Relaxed structures from a DFT study of interstitial O near the interface of amorphous SiO2 on amorphous InGaZnO4

They can include metastable forms and reference structures, such as a clean host or a free molecule. Learned potentials proposed many of the starting structures, and made any amorphous part.

A periodic cell (Ga20In20O151Si35Zn20, charge +2), relaxed in r2SCAN:
246
Lattice="11 0 0 0 11 0 0 0 26.3236" pbc="T T T"
Si 9.312 10.101 0.099
O 4.729 10.291 0.107
O 7.621 9.979 0.169
O 6.722 1.908 0.414
O 9.75 0.569 0.485
O 1.553 7.49 0.504
Zn 8.83 2.172 0.607
O 4.645 3.766 0.579
Zn 0.448 5.81 0.555
Ga 6.28 0.169 0.715
O 2.169 2.514 0.729
O 2.068 10.415 0.811
In 5.402 5.816 0.898
O 9.537 6.042 0.982
O 6.607 7.512 1.161
O 10 9.058 1.17
In 8.605 7.597 1.861
Ga 0.939 8.764 1.851
Zn 3.023 3.89 1.952
In 1.913 1.02 2.185
O 9.062 3.253 2.189
O 1.085 4.758 2.17
O 6.079 10.815 2.491
Zn 4.648 9.396 2.64
O 4.316 5.437 2.671
Ga 10.718 3.64 2.837
O 2.765 8.477 2.808
O 0.019 7.515 3.068
O 0.757 10.261 3.15
O 6.022 2.873 3.169
O 0.474 2.045 3.315
O 3.533 10.956 3.31
Zn 7.874 2.512 3.474
O 3.166 2.568 3.451
Zn 3.707 7.019 3.728
O 8.179 8.567 3.66
Ga 5.566 4.545 3.765
Zn 0.859 5.94 3.84
Zn 7.444 10.316 3.826
O 7.026 5.665 3.906
In 5.049 1.234 3.992
Ga 2.29 9.841 4.117
O 8.582 0.856 4.23
O 5.167 8.262 4.255
O 10.401 4.564 4.477
In 10.679 0.63 4.629
In 10 8.202 4.75
O 2.443 6.18 4.941
Zn 6.867 7.442 4.862
Ga 2.583 2.24 5.175
In 8.434 4.955 5.324
O 6.222 10.929 5.268
O 1.769 0.596 5.411
O 4.788 4.608 5.44
O 7.333 3.166 5.569
O 2.664 9.051 5.699
O 8.635 6.966 5.822
O 10.459 9.898 5.756
O 4.284 1.911 5.932
Zn 5.08 9.368 5.944
O 0.23 7.06 6.1
In 7.944 1.224 6.334
O 10.159 1.886 6.294
O 1.89 3.593 6.287
Zn 10.899 3.694 6.267
Ga 3.181 5 6.275
Ga 1.953 7.539 6.468
Ga 5.662 3.509 6.697
O 6.232 7.97 6.918
In 2.058 10.527 7.243
O 9.473 4.786 7.261
O 3.156 6.459 7.418
Ga 10.009 6.657 7.462
O 6.174 1.862 7.598
Zn 9.995 9.889 7.626
O 4.283 10.168 7.554
O 8.086 10.573 7.635
Ga 4.55 0.989 7.694
O 6.573 4.905 7.667
O 4.027 3.954 7.911
Ga 7.504 8.821 7.951
Zn 5.386 6.579 8.111
O 9.237 8.171 8.219
O 1.598 8.672 8.176
O 2.786 1.299 8.273
Zn 10.44 1.725 8.3
O 0.33 0.02 8.432
O 8.561 2.225 8.398
Ga 2.441 3.09 8.487
Ga 8.007 4.024 8.519
O 0.368 6.184 8.741
O 0.605 3.285 8.82
Ga 6.954 1.418 9.327
In 2.246 7.041 9.386
O 4.378 7.61 9.484
O 5.126 0.693 9.661
Ga 10.758 4.737 9.656
O 6.884 8.993 9.691
Zn 4.982 4.059 9.825
In 4.818 9.59 9.752
O 8.902 4.957 9.875
Zn 0.965 9.706 9.95
O 6.768 3.217 9.958
O 3.252 3.117 10.279
O 5.972 5.734 10.479
O 3.166 5.734 10.705
O 2.893 10.161 10.697
O 7.706 0.622 10.822
O 10.379 10.432 10.791
In 3.223 1.167 10.929
In 8.437 9.644 10.938
O 1.384 8.125 11.116
Ga 7.639 5.44 11.152
O 9.397 7.59 11.168
Ga 4.632 6.694 11.327
O 9.721 2.518 11.446
O 0.439 4.977 11.356
Zn 2.278 4.243 11.532
Ga 10.628 0.949 11.835
O 1.316 1.689 11.913
In 7.688 2.444 11.908
O 8.365 6.987 11.95
O 4.754 8.465 12.035
O 5.631 2.398 12.344
In 0.268 6.911 12.409
Zn 10.437 3.881 12.629
O 7.569 4.426 12.658
In 2.716 9.017 12.713
O 7.617 9.417 12.891
O 3.554 0.968 13.05
O 4.526 5.671 13.098
O 9.897 0.033 13.348
O 2.188 6.895 13.431
Si 5.046 1.417 13.534
O 2.387 4.174 13.475
Ga 5.738 9.122 13.534
O 5.926 0.051 13.636
O 10.181 5.545 13.646
O 10.368 8.377 13.679
O 1.329 10.18 13.733
Zn 8.494 7.896 13.779
Zn 7.895 0.091 13.925
In 5.86 4.146 13.919
Si 3.079 5.613 13.924
In 1.892 2.047 13.964
O 8.167 2.003 14.076
O 10.801 2.656 14.092
Si 10.802 9.883 14.116
O 6.587 7.723 14.478
O 4.051 9.189 14.501
O 5.006 2.441 14.763
Si 9.437 2.517 14.982
Si 9.732 5.438 15.205
O 9.06 4.005 15.505
O 6.331 5.22 15.537
O 3.39 5.626 15.507
O 8.605 6.617 15.454
Si 6.94 6.661 15.677
O 10.306 10.019 15.668
O 2.094 2.004 15.941
O 0.012 5.667 16.133
Si 4.029 9.664 16.076
O 9.739 1.54 16.224
O 5.355 10.575 16.247
O 7.867 10.783 16.399
O 2.717 10.5 16.482
Si 9.479 0.002 16.651
Si 3.543 5.084 17.038
Si 2.439 0.983 17.123
O 4.378 3.721 17.052
O 6.606 7.307 17.105
O 4.208 8.433 17.088
Si 6.477 0.169 17.226
O 6.277 1.765 17.381
O 2.043 4.883 17.628
Si 0.545 5.491 17.646
Si 4.933 2.51 17.945
Si 5.205 7.465 17.916
O 3.75 1.403 17.993
O 4.375 6.089 18.003
O 1.207 0.925 18.161
O 9.875 10.746 18.178
O 0.567 6.985 18.272
O 10.534 4.545 18.488
O 6.457 10.491 18.692
Si 10.881 0.707 19.036
O 10.037 2.065 19.278
O 5.692 8.062 19.345
O 5.33 3.074 19.414
O 2.591 8.101 19.601
Si 1.144 7.377 19.719
Si 10.306 3.574 19.765
Si 5.844 9.598 19.895
O 4.32 9.974 20.315
O 0.273 0.033 20.436
O 3.102 4.001 20.413
O 0.15 8.398 20.484
O 1.323 6.022 20.57
O 0.632 3.508 20.673
Si 4.682 3.849 20.662
O 9.088 4.118 20.709
O 5.242 5.362 20.853
Si 3.317 8.831 20.863
Si 1.758 4.563 21.084
O 6.708 9.777 21.24
Si 0.593 9.726 21.316
O 2.162 9.583 21.706
O 4.044 7.671 21.75
O 4.939 3.019 22.025
Si 5.004 6.408 22.064
Si 8.806 3.965 22.294
O 6.475 6.953 22.419
O 7.519 3.039 22.552
O 1.918 4.689 22.682
O 10.802 9.836 22.698
Si 6.724 10.369 22.769
O 6.045 0.835 22.858
O 8.891 8.042 22.866
Si 6.083 2.431 22.994
O 10.145 3.413 23.011
O 8.533 5.405 23.065
O 8.301 10.606 23.105
Si 7.84 6.886 23.233
O 4.368 5.565 23.327
Si 9.419 9.49 23.406
O 6.044 9.376 23.83
Si 2.918 5.05 23.882
O 5.751 2.877 24.524
Si 10.569 3.426 24.577
O 2.345 6.335 24.712
O 0.738 2.343 24.831
O 2.971 3.695 24.791
O 7.557 6.938 24.845
O 9.709 9.466 24.991
O 2.989 0.915 25.145
O 2.829 9.085 25.067
O 10.897 4.923 25.17
O 9.137 3.162 25.339
Si 2.25 2.369 25.428
In 8.703 5.27 25.605
In 6.163 8.463 25.619
Si 2.746 7.568 25.682
Si 3.136 10.464 25.9
Si 5.943 3.219 26.088
O 4.301 7.277 26.16
O 6.879 4.556 26.31

A periodic cell (Ga20In20O151Si35Zn20, charge +1, net moment 1 μB), relaxed in r2SCAN:
246
Lattice="11 0 0 0 11 0 0 0 26.3236" pbc="T T T"
O 6.889 4.563 0.022
Si 9.317 10.093 0.101
O 4.726 10.3 0.093
O 7.625 9.986 0.162
O 9.768 0.565 0.432
O 6.719 1.912 0.395
Zn 0.469 5.803 0.532
O 1.542 7.499 0.494
Zn 8.847 2.163 0.578
O 4.638 3.782 0.557
Ga 6.278 0.175 0.697
O 2.155 2.523 0.694
O 2.067 10.435 0.792
In 5.406 5.822 0.926
O 9.569 6.047 0.976
O 6.644 7.493 1.156
O 9.995 9.058 1.182
Zn 3.014 3.895 1.934
In 8.641 7.571 1.901
Ga 0.905 8.75 1.861
O 9.058 3.293 2.126
In 1.902 1.032 2.162
O 1.095 4.774 2.154
O 6.07 10.817 2.466
Zn 4.629 9.4 2.613
O 4.3 5.437 2.674
Ga 10.706 3.662 2.801
O 2.716 8.471 2.784
O 5.998 2.887 3.136
O 10.971 7.518 3.09
O 0.722 10.26 3.136
O 0.449 2.056 3.261
O 3.526 10.947 3.284
O 3.147 2.55 3.395
Zn 7.862 2.561 3.411
Zn 3.667 7.023 3.724
O 8.168 8.565 3.661
Ga 5.562 4.55 3.769
Zn 0.85 5.951 3.841
Zn 7.457 10.328 3.784
O 7.023 5.675 3.874
In 5.052 1.229 3.964
Ga 2.269 9.847 4.083
O 8.566 0.898 4.153
O 5.132 8.268 4.204
O 10.389 4.597 4.434
In 10.647 0.646 4.584
Zn 6.84 7.441 4.824
In 9.983 8.236 4.788
O 2.424 6.189 4.953
Ga 2.557 2.24 5.126
O 6.241 10.927 5.236
O 1.731 0.593 5.34
In 8.439 4.979 5.317
O 4.788 4.624 5.444
O 7.337 3.208 5.516
O 2.571 9.053 5.672
O 8.622 6.975 5.833
O 10.236 9.981 5.788
O 4.256 1.901 5.86
Zn 5.081 9.382 5.87
O 10.162 1.913 6.236
O 1.859 3.603 6.188
Zn 10.889 3.716 6.227
O 0.218 7.136 6.157
In 7.972 1.248 6.259
Ga 3.16 4.971 6.276
Ga 1.963 7.536 6.503
Ga 5.684 3.529 6.684
O 6.182 7.958 6.864
In 2 10.555 7.177
O 9.485 4.792 7.255
O 3.121 6.412 7.44
O 4.242 10.174 7.449
O 6.193 1.867 7.486
Ga 9.963 6.671 7.467
Ga 4.557 1.001 7.612
O 6.567 4.899 7.699
Zn 9.93 9.92 7.715
O 7.942 10.662 7.747
O 4.012 3.926 7.892
Ga 7.446 8.833 7.883
Zn 5.384 6.576 8.131
O 2.788 1.293 8.177
Zn 10.504 1.748 8.25
O 9.155 8.186 8.216
O 1.745 8.682 8.219
O 8.61 2.207 8.345
O 0.325 0.001 8.428
Ga 2.482 3.043 8.572
Ga 7.983 3.969 8.56
O 0.31 6.232 8.789
O 0.649 3.307 8.85
Ga 7.076 1.195 9.153
In 2.223 6.952 9.433
O 5.186 0.636 9.515
O 4.321 7.546 9.524
In 4.692 9.566 9.55
O 6.688 8.874 9.564
Ga 10.74 4.741 9.665
Zn 5.047 4.033 9.8
O 6.755 3.065 9.856
O 8.884 4.939 9.876
Zn 1.339 9.742 9.906
O 3.332 3.095 10.3
O 5.98 5.696 10.511
O 7.771 0.479 10.735
O 10.119 9.636 10.683
O 3.105 5.688 10.834
O 3.065 10.253 10.813
O 10.868 10.705 10.925
In 7.992 9.389 11.048
In 3.614 1.227 11.111
Ga 7.713 5.701 11.153
O 1.494 8.137 11.169
O 9.653 2.575 11.413
O 0.38 4.997 11.395
Ga 4.619 6.657 11.353
Zn 2.182 4.105 11.575
O 8.478 7.274 11.631
In 7.588 2.377 11.725
O 1.467 1.893 12
O 5.527 2.045 12.146
O 4.806 8.394 12.147
Ga 10.718 1.339 12.233
O 7.639 4.421 12.54
In 0.433 6.877 12.466
Zn 10.031 4.078 12.569
In 2.806 9.031 12.774
O 7.587 9.419 13.063
O 4.624 5.649 13.151
O 9.92 0.024 13.317
O 3.558 0.935 13.294
O 2.432 4.225 13.544
O 2.287 6.912 13.523
O 10.375 8.363 13.54
Si 5.099 1.388 13.6
Zn 8.516 7.711 13.559
O 10.127 5.651 13.687
Ga 5.773 9.05 13.671
O 1.346 10.132 13.743
O 5.93 0.025 13.845
O 10.759 2.614 13.927
Zn 7.903 0.117 13.95
O 8.16 2.036 14.02
In 6.075 4.277 13.979
Si 3.183 5.623 13.973
In 1.996 2.188 14.068
Si 10.807 9.842 14.061
O 6.676 7.57 14.468
O 4.096 9.129 14.62
O 5.201 2.573 14.663
Si 9.446 2.501 14.919
Si 9.793 5.461 15.27
O 9.156 3.99 15.489
O 3.508 5.649 15.557
O 8.719 6.632 15.642
O 10.28 9.943 15.614
O 6.494 5.198 15.701
Si 7.06 6.67 15.772
O 2.067 2.057 16.043
O 9.789 1.493 16.128
O 0.145 5.611 16.113
Si 4.039 9.656 16.171
O 5.37 10.543 16.381
O 7.894 10.781 16.44
O 2.735 10.533 16.518
Si 9.517 10.966 16.605
O 4.437 3.704 17.061
Si 3.641 5.089 17.074
O 6.629 7.42 17.123
Si 2.469 1.01 17.179
O 4.174 8.436 17.209
Si 6.527 0.159 17.291
O 6.327 1.759 17.419
Si 0.632 5.482 17.647
O 2.14 4.909 17.675
O 3.8 1.41 18.032
Si 4.985 2.51 17.975
O 4.49 6.069 18.05
Si 5.243 7.488 17.967
O 9.954 10.738 18.126
O 1.281 0.923 18.265
O 0.601 6.985 18.258
O 10.604 4.535 18.468
O 6.532 10.507 18.77
Si 10.902 0.7 19.04
O 10.052 2.063 19.245
O 5.376 3.094 19.437
O 5.739 8.067 19.403
O 2.609 8.101 19.613
Si 10.34 3.566 19.741
Si 1.163 7.375 19.714
Si 5.882 9.605 19.945
O 4.347 9.978 20.333
O 3.124 3.998 20.418
O 0.202 0.022 20.461
O 1.333 6.009 20.549
O 0.165 8.388 20.483
O 0.657 3.492 20.663
Si 4.703 3.858 20.678
O 9.114 4.117 20.668
O 5.252 5.375 20.873
Si 3.327 8.845 20.87
Si 1.774 4.558 21.078
Si 0.586 9.72 21.322
O 6.729 9.786 21.296
O 2.164 9.614 21.686
O 4.035 7.682 21.769
O 4.949 3.018 22.035
Si 5.004 6.424 22.08
Si 8.818 3.973 22.254
O 6.468 6.981 22.433
O 7.534 3.04 22.506
O 1.925 4.711 22.674
O 10.821 9.804 22.72
Si 6.749 10.383 22.818
O 6.071 0.849 22.9
O 8.886 8.047 22.853
Si 6.107 2.449 22.999
O 10.155 3.427 22.977
O 8.534 5.415 22.998
O 8.329 10.615 23.144
Si 7.847 6.882 23.222
O 4.372 5.573 23.336
Si 9.431 9.475 23.425
Si 2.922 5.055 23.883
O 6.061 9.39 23.868
O 5.789 2.931 24.516
Si 10.564 3.433 24.549
O 2.356 6.335 24.723
O 0.733 2.345 24.79
O 2.975 3.686 24.764
O 7.575 6.913 24.834
O 9.713 9.414 25.007
O 2.987 0.916 25.114
O 10.9 4.923 25.149
O 2.832 9.085 25.06
O 9.126 3.166 25.296
Si 2.241 2.366 25.401
In 8.71 5.261 25.633
In 6.193 8.449 25.64
Si 2.751 7.575 25.693
Si 3.136 10.472 25.888
Si 5.949 3.237 26.092
O 4.304 7.288 26.181

A periodic cell (Ga20In20O151Si35Zn20, charge +2), relaxed in r2SCAN:
246
Lattice="11 0 0 0 11 0 0 0 26.3236" pbc="T T T"
O 6.89 4.47 0.134
Si 9.297 10.024 0.098
O 7.602 9.915 0.188
O 6.667 1.82 0.347
O 4.583 10.231 0.291
O 9.758 0.493 0.427
Zn 8.784 2.062 0.505
Zn 0.485 5.739 0.483
O 1.558 7.411 0.543
O 4.6 3.722 0.559
Ga 6.222 0.09 0.681
O 2.074 2.437 0.695
O 1.917 10.331 0.81
In 5.416 5.757 0.96
O 9.607 5.944 1.065
O 6.729 7.377 1.145
O 9.998 8.996 1.172
Ga 0.886 8.744 1.842
Zn 2.995 3.823 1.889
In 8.704 7.509 1.967
O 9.054 3.149 2.087
O 1.083 4.694 2.119
In 1.809 0.975 2.168
Zn 4.537 9.431 2.508
O 6.039 10.841 2.472
O 4.266 5.391 2.667
Ga 10.677 3.598 2.758
O 2.631 8.453 2.816
O 5.999 2.866 3.14
O 10.919 7.52 3.119
O 0.654 10.248 3.189
O 3.445 10.927 3.269
O 0.47 2.058 3.383
O 3.145 2.519 3.377
Zn 7.847 2.46 3.378
Zn 3.673 7.008 3.644
Zn 0.811 5.913 3.71
O 8.185 8.593 3.681
Ga 5.526 4.517 3.769
O 6.968 5.672 3.835
Zn 7.371 10.309 3.793
In 4.976 1.229 3.927
O 5.094 8.294 4.118
Ga 2.219 9.829 4.117
O 8.559 0.831 4.214
O 10.311 4.6 4.346
In 10.631 0.6 4.663
Zn 6.793 7.453 4.764
In 9.971 8.256 4.843
O 2.4 6.114 4.86
Ga 2.486 2.228 5.087
O 6.141 10.949 5.219
In 8.383 4.984 5.257
O 1.74 0.55 5.388
O 4.749 4.635 5.443
O 7.278 3.209 5.542
O 2.58 8.995 5.697
O 8.576 6.973 5.792
Zn 5.003 9.39 5.833
O 4.192 1.936 5.857
O 10.587 9.894 5.946
O 1.781 3.605 6.115
Zn 10.843 3.734 6.072
O 10.133 1.929 6.248
O 0.184 7.073 6.176
Ga 1.956 7.378 6.231
In 7.873 1.231 6.269
Ga 3.121 4.903 6.297
Ga 5.636 3.514 6.658
O 6.084 7.933 6.777
O 9.432 4.768 7.202
In 1.941 10.472 7.199
O 3.057 6.446 7.39
O 6.081 1.85 7.507
Ga 9.935 6.604 7.492
O 4.199 10.18 7.467
O 8.026 10.507 7.472
Ga 4.427 1.013 7.579
O 6.444 4.916 7.71
Ga 7.38 8.781 7.775
Zn 9.888 9.776 7.768
O 3.892 3.928 7.879
Zn 5.272 6.63 8.056
O 2.648 1.264 8.175
Zn 10.328 2.092 8.211
O 9.032 8.037 8.216
O 8.433 2.272 8.277
Ga 7.921 4.061 8.506
O 1.606 8.919 8.491
O 10.973 0.291 8.588
Ga 2.438 3.011 8.661
O 0.299 6.243 8.824
O 0.631 3.356 8.96
Ga 6.884 1.383 9.216
In 2.196 7.023 9.391
O 4.279 7.614 9.503
O 6.679 8.989 9.478
O 5.078 0.715 9.551
In 4.686 9.63 9.593
Zn 4.989 4.166 9.782
Ga 10.74 4.793 9.777
O 8.871 4.981 9.822
O 6.7 3.186 9.893
O 10.167 9.687 10.003
O 10.838 10.967 10.015
O 3.368 3.117 10.321
Zn 1.443 9.702 10.265
O 5.975 5.786 10.501
O 7.787 0.586 10.624
O 3.123 5.721 10.794
In 8.172 9.471 10.813
O 3.147 10.317 11.018
Ga 7.715 5.798 11.074
In 3.718 1.301 11.248
Ga 4.613 6.726 11.347
O 1.627 8.107 11.31
O 9.733 2.764 11.374
O 0.388 5.049 11.498
O 8.56 7.335 11.491
Zn 2.226 4.154 11.617
In 7.666 2.446 11.693
O 1.634 2.02 12.058
Ga 10.863 1.637 12.235
O 5.641 2.034 12.192
O 4.88 8.418 12.186
O 7.721 4.514 12.503
Zn 9.872 4.28 12.613
In 0.548 6.879 12.58
O 10.156 0.018 12.726
O 7.66 9.494 12.813
In 2.927 9.054 12.934
O 4.69 5.709 13.158
Zn 8.604 7.798 13.391
O 10.445 8.455 13.415
O 3.703 1.04 13.452
O 2.515 4.286 13.587
O 2.373 6.963 13.638
Zn 8.103 0.1 13.717
Si 5.277 1.434 13.692
Ga 5.916 9.128 13.653
O 10.073 5.832 13.761
Si 10.856 9.971 13.802
O 1.43 10.202 13.803
O 6.101 0.057 13.929
O 8.332 1.984 13.899
O 10.848 2.648 13.951
In 6.186 4.409 14.005
Si 3.281 5.668 14.032
In 2.119 2.27 14.172
O 6.968 7.776 14.515
O 5.478 2.647 14.707
O 4.249 9.173 14.673
Si 9.496 2.553 14.9
O 9.976 10.26 15.173
Si 9.813 5.519 15.348
O 9.102 4.052 15.36
O 3.619 5.682 15.601
O 6.541 5.407 15.68
Si 7.197 6.835 15.846
O 8.836 6.668 15.919
O 2.098 2.135 16.142
O 0.222 5.475 16.107
O 9.754 1.631 16.182
Si 4.136 9.719 16.225
Si 9.533 0.059 16.528
O 2.83 10.62 16.5
O 5.458 10.595 16.473
O 7.962 10.784 16.703
O 4.573 3.756 17.074
Si 3.742 5.12 17.116
Si 2.587 1.067 17.234
O 6.65 7.581 17.152
O 4.179 8.498 17.273
Si 6.577 0.204 17.442
O 6.453 1.817 17.501
O 2.239 4.904 17.692
Si 0.699 5.382 17.656
O 10.33 10.646 17.846
O 3.94 1.459 18.037
Si 5.107 2.573 18.015
Si 5.273 7.558 18.012
O 4.57 6.115 18.085
O 0.573 6.876 18.277
O 1.492 0.965 18.406
O 10.701 4.372 18.432
O 6.453 10.595 18.935
Si 0.044 0.601 18.962
O 10.105 1.907 19.163
O 5.443 3.158 19.482
O 5.743 8.1 19.466
Si 10.389 3.402 19.696
O 2.543 8.001 19.67
Si 1.1 7.262 19.752
Si 5.801 9.625 20.05
O 3.134 3.989 20.429
O 4.241 9.928 20.392
O 0.189 10.858 20.365
O 0.087 8.25 20.533
O 9.128 3.938 20.578
O 1.249 5.886 20.572
O 0.681 3.341 20.663
Si 4.71 3.868 20.717
O 5.259 5.378 20.94
Si 3.246 8.769 20.923
Si 1.75 4.454 21.097
Si 0.509 9.613 21.321
O 6.605 9.765 21.43
O 2.069 9.505 21.745
O 3.97 7.631 21.835
O 4.921 2.995 22.056
Si 8.797 3.898 22.161
Si 4.96 6.397 22.155
O 7.517 2.97 22.463
O 6.385 7.003 22.571
O 1.898 4.616 22.696
O 10.707 9.818 22.684
O 8.496 5.385 22.766
O 8.823 8.023 22.84
O 10.121 3.392 22.943
Si 6.652 10.371 22.939
O 5.995 0.843 23.013
Si 6.089 2.443 23.015
Si 7.846 6.799 23.183
O 8.236 10.577 23.253
O 4.331 5.503 23.381
Si 9.359 9.439 23.434
Si 2.893 4.949 23.912
O 5.943 9.428 24.03
O 5.806 3 24.513
Si 10.512 3.378 24.512
O 0.671 2.28 24.773
O 2.943 3.564 24.772
O 2.339 6.207 24.801
O 7.648 6.766 24.814
O 9.68 9.328 25.009
O 10.847 4.86 25.139
O 2.803 8.985 25.103
O 2.905 0.802 25.154
O 9.071 3.109 25.26
Si 2.171 2.265 25.4
In 6.283 8.296 25.639
In 8.703 5.175 25.739
Si 2.76 7.473 25.732
Si 3.045 10.369 25.943
Si 5.922 3.185 26.106
O 4.325 7.214 26.206

A periodic cell (Ga20In20O151Si35Zn20), relaxed in r2SCAN:
246
Lattice="11 0 0 0 11 0 0 0 26.3236" pbc="T T T"
O 6.875 4.556 0.029
Si 9.301 10.083 0.096
O 4.722 10.304 0.086
O 7.609 9.981 0.158
O 9.75 0.562 0.389
O 6.706 1.905 0.4
Zn 0.466 5.794 0.541
O 1.534 7.497 0.514
Zn 8.841 2.158 0.601
O 4.623 3.779 0.561
Ga 6.268 0.169 0.714
O 2.146 2.518 0.706
O 2.067 10.441 0.812
In 5.402 5.815 0.953
O 9.57 6.054 0.973
O 6.651 7.478 1.153
O 9.985 9.064 1.185
In 8.649 7.564 1.923
Ga 0.898 8.744 1.895
Zn 3 3.895 1.956
O 9.047 3.312 2.123
In 1.907 1.031 2.191
O 1.088 4.772 2.156
O 6.074 10.796 2.478
O 4.292 5.426 2.688
Zn 4.642 9.383 2.665
Ga 10.703 3.652 2.808
O 2.712 8.468 2.807
O 5.98 2.874 3.129
O 10.936 7.525 3.103
O 0.411 2.028 3.239
O 0.717 10.242 3.166
O 3.54 10.939 3.296
O 3.128 2.541 3.405
Zn 7.854 2.577 3.42
Zn 3.659 7.014 3.749
O 8.14 8.556 3.656
Ga 5.56 4.535 3.785
Zn 7.481 10.331 3.802
O 7.022 5.655 3.863
Zn 0.83 5.966 3.855
In 5.074 1.211 3.991
O 8.553 0.917 4.135
Ga 2.275 9.856 4.11
O 5.135 8.24 4.235
O 10.396 4.605 4.426
In 10.637 0.643 4.622
Zn 6.846 7.416 4.846
In 9.946 8.274 4.811
O 2.41 6.179 4.953
Ga 2.581 2.222 5.149
O 1.739 0.577 5.329
In 8.443 4.957 5.326
O 6.259 10.903 5.258
O 7.326 3.202 5.504
O 4.789 4.621 5.456
O 2.606 9.044 5.687
O 8.614 6.949 5.807
O 10.015 10.031 5.811
O 4.274 1.872 5.87
Zn 5.101 9.351 5.909
O 0.197 7.18 6.147
O 10.122 1.986 6.182
O 1.885 3.588 6.199
Zn 10.925 3.75 6.222
In 7.986 1.238 6.272
Ga 3.163 4.983 6.291
Ga 1.933 7.555 6.531
Ga 5.698 3.552 6.714
O 6.218 7.958 6.905
O 9.518 4.797 7.25
In 2.108 10.562 7.198
O 6.228 1.903 7.508
O 2.998 6.381 7.463
Ga 9.963 6.671 7.469
O 4.301 10.169 7.49
Ga 4.632 0.995 7.656
O 6.639 4.913 7.693
O 7.896 10.72 7.835
O 4.054 3.947 7.904
Ga 7.456 8.887 7.902
Zn 9.986 9.92 7.855
O 0.4 0.111 8.189
O 2.875 1.306 8.209
Zn 10.541 1.788 8.192
O 9.138 8.176 8.176
O 1.748 8.699 8.239
Zn 5.634 6.594 8.324
O 8.652 2.213 8.375
Ga 2.524 3.049 8.575
Ga 8.01 3.958 8.583
O 0.694 3.332 8.833
O 0.295 6.264 8.807
Ga 7.143 1.17 9.2
In 2.248 6.946 9.428
O 4.352 7.559 9.508
O 5.252 0.626 9.553
O 6.761 8.838 9.622
In 4.766 9.564 9.636
Ga 10.77 4.743 9.659
Zn 5.062 4.048 9.829
O 6.77 3.089 9.864
O 8.918 4.933 9.882
Zn 1.339 9.707 9.935
O 10.07 9.776 10.132
O 3.365 3.081 10.307
O 6.072 5.786 10.459
O 10.968 10.788 10.725
O 7.804 0.523 10.837
O 3.209 5.65 10.764
O 3.096 10.236 10.837
In 8.22 9.386 10.98
In 3.605 1.217 11.129
Ga 7.797 5.715 11.183
O 1.5 8.101 11.165
Ga 4.659 6.667 11.341
O 9.696 2.614 11.421
O 0.464 5.006 11.367
Zn 2.258 4.127 11.568
In 7.62 2.465 11.742
O 8.704 7.221 11.66
Ga 10.722 1.187 11.926
O 1.45 1.875 11.975
O 4.792 8.394 12.134
O 5.534 2.111 12.172
In 0.316 6.903 12.402
Zn 10.329 3.97 12.622
O 7.555 4.471 12.554
In 2.775 8.992 12.777
O 7.58 9.39 12.94
O 4.593 5.665 13.139
O 9.94 0.032 13.216
O 3.572 0.961 13.305
O 2.437 4.19 13.531
O 2.225 6.885 13.49
Si 5.116 1.408 13.605
Zn 8.51 7.745 13.571
O 10.375 8.388 13.559
Ga 5.772 9.092 13.62
Zn 7.939 0.144 13.674
O 10.156 5.599 13.674
O 5.958 0.031 13.794
O 1.357 10.154 13.756
O 8.178 2.037 13.983
In 1.924 2.123 14.044
O 10.796 2.651 14.045
In 6.025 4.278 13.981
Si 3.139 5.617 13.95
Si 10.806 9.883 14.026
O 6.665 7.65 14.479
O 4.089 9.154 14.596
O 5.25 2.548 14.713
Si 9.427 2.513 14.925
Si 9.761 5.442 15.239
O 9.071 4.001 15.484
O 3.465 5.649 15.54
O 8.695 6.639 15.573
O 10.246 10.011 15.564
O 6.428 5.254 15.68
Si 7.038 6.705 15.751
O 2.095 2.051 16.025
O 0.089 5.588 16.125
Si 4.034 9.674 16.146
O 9.709 1.523 16.167
O 5.345 10.588 16.357
O 2.721 10.524 16.532
O 7.872 10.743 16.521
Si 9.479 10.981 16.602
O 4.422 3.717 17.064
Si 3.617 5.098 17.056
O 6.642 7.425 17.135
Si 2.471 1.013 17.171
O 4.189 8.452 17.184
Si 6.5 0.17 17.297
O 6.324 1.774 17.432
Si 0.601 5.461 17.645
O 2.12 4.915 17.671
O 3.799 1.412 18.032
Si 4.976 2.518 17.969
O 4.468 6.085 18.027
Si 5.24 7.495 17.951
O 9.988 10.719 18.102
O 1.288 0.955 18.268
O 0.556 6.962 18.266
O 10.596 4.502 18.482
O 6.447 10.527 18.784
Si 10.91 0.685 19.026
O 10.041 2.032 19.264
O 5.356 3.096 19.439
O 5.706 8.068 19.402
O 2.568 8.082 19.617
Si 1.122 7.353 19.717
Si 10.328 3.536 19.752
Si 5.83 9.604 19.951
O 3.103 3.993 20.436
O 4.296 9.96 20.356
O 0.218 10.996 20.443
O 0.124 8.364 20.491
O 1.298 5.992 20.559
O 0.64 3.471 20.686
Si 4.684 3.848 20.684
O 9.097 4.087 20.674
O 5.237 5.362 20.88
Si 3.287 8.814 20.88
Si 1.75 4.546 21.094
Si 0.556 9.698 21.322
O 6.684 9.782 21.3
O 2.125 9.565 21.713
O 4.004 7.653 21.771
O 4.933 3.005 22.039
Si 4.985 6.407 22.087
Si 8.799 3.953 22.26
O 6.445 6.971 22.436
O 7.517 3.016 22.515
O 1.904 4.713 22.688
O 10.777 9.809 22.71
O 8.863 8.032 22.845
Si 6.71 10.366 22.826
O 6.037 0.835 22.92
Si 6.086 2.436 23.011
O 10.136 3.413 22.989
O 8.51 5.401 22.985
Si 7.827 6.865 23.222
O 8.291 10.597 23.151
O 4.356 5.557 23.344
Si 9.398 9.46 23.425
Si 2.904 5.051 23.898
O 6.029 9.364 23.871
O 5.772 2.927 24.524
Si 10.548 3.428 24.56
O 2.348 6.334 24.739
O 0.719 2.342 24.801
O 2.957 3.68 24.772
O 7.561 6.898 24.832
O 9.687 9.387 25.004
O 2.97 0.912 25.119
O 2.821 9.082 25.08
O 10.889 4.919 25.151
O 9.112 3.165 25.31
Si 2.226 2.36 25.417
In 8.696 5.256 25.651
Si 2.743 7.573 25.714
In 6.181 8.441 25.654
Si 3.129 10.472 25.904
Si 5.935 3.231 26.103
O 4.295 7.281 26.198
